Calculated properties

According to hybrid DFT (HSE06), a B_Si-Hf_Si pair in beta-silicon nitride in P63/m, No. 176 (in its lowest form at each charge) (remark: not checked against measurements) has a lowest principal value of the elastic dipole tensor for q = -1, E_F = E_VBM (positive = expansive) of 0.1 eV, a second-largest principal value of the elastic dipole tensor P_ij at q = -1 with the Fermi level at the valence band edge (positive sign for expansion) of 11.2 eV and a maximum eigenvalue of the elastic dipole tensor P_ij for q = -1 and E_F = E_VBM (positive = expansive) of 11.9 eV.